| formula | space group | functional | result | experiment |
|---|---|---|---|---|
| lonsdaleite Si | - | GW (G₀W₀@LDA) | computed smallest direct gap 1.603 eV | Si (Fd-3m): smallest direct gap = 3.48 eV |
| OsC2 | Pmmn | r2SCAN | density 10.54 g/cm³; mean distance to the nearest neighbour 1.606 Å; lattice constant a 2.781 Å; lattice constant b 4.145 Å; mean distance from the C site to its 3 nearest neighbours 1.827 Å | - |